Simulation summary

Compound; Symmetry; Theory; Remark; Energy of formation [eV per atom]; experimental value
ordered AgGaS0.5Se1.5; C2; HSE06; -; -0.59; -
In5N2PSbAs; Cm; WC; doubtful: it includes the strain energy of another functional's geometry; 0.01; -
SnGe2C; R3m; PET-OMat-S (machine-learned potential); -; 0.46; -
HfV2WO10; P4; r²SCAN+rVV10; -; -2.70; -
Zr2WIn; P4/mmm; LDA; -; -0.20; -
NbAlCo4; F-43m; SOGGA; -; -0.27; -
SrAuZn2Ge; I4mm; vdW-DF-C09; -; -0.49; -
In3Al2N2As3; R3m; MACE-MPA-0 (machine-learned potential); -; -0.16; -
Mo5Nb3; P4/mmm; WC; doubtful: it includes the strain energy of another functional's geometry; -0.12; -
ordered MnAs1.5P2.5; P1; PBEsol; -; -0.29; -
Au3TaSeTe3; R3m; MACE-MPA-0 (machine-learned potential); -; -0.28; -
Ge7C; Pm; LDA; -; 0.31; -
Pb2CuAuO4; P4/mmm; HSE06; -; -0.48; -
KSr2O6I; R-3; LDA; -; -2.18; -
Ba3SiO; Imma; r2SCAN; -; -1.42; -
IrPtAl2; Fm-3m; MACE-MPA-0 (machine-learned potential); -; -0.88; -
CrAg3Se4; P-43m; PET-OMat-S (machine-learned potential); -; -0.21; -
Al7P4As3; R3; PBEsol; -; -0.52; -
Ca2Mg3Au; R-3m; HSE06; doubtful: it includes the strain energy of another functional's geometry; -0.30; -
KGaSe2; C2/c; PBEsol; -; -0.91; -
Sc2PtGa3; P3m1; OFR2; -; -0.84; -
Ti6PtSn2; P-62m; optB86b-vdW; -; -0.45; -
Hf2CN; Pmmn; r²SCAN+SOC; -; -1.59; -
Sr2CuInO3S; P4/nmm; r²SCAN+D3(BJ); doubtful: it includes the strain energy of another functional's geometry; -2.13; -
W2Mo4CoRu3; Amm2; PBEsol; -; 0.16; -
GeSi3C3Sn; Amm2; vdW-DF-cx; doubtful: it includes the strain energy of another functional's geometry; 0.27; -
Hf8Co2MgAg; I4/mmm; PET-OMat-S (machine-learned potential); -; -0.16; -
KYIn2I2Cl4; P1; r2SCAN; -; -1.71; -
Nb2WTiSi4; Pmm2; r²SCAN+SOC; doubtful: it includes the strain energy of another functional's geometry; -0.28; -
Cd2Cu2SiGe; P-6m2; SevenNet-0 (machine-learned potential); doubtful: it relaxed to a cell whose proportions differ from the given one's by over 8%; 0.16; -
VS; P-6m2; LDA; -; -1.18; VS (phase not stated): formation enthalpy = -188 kJ/mol (298 K)
LiCaAs; P6_3/mmc; revTPSS; -; -1.11; -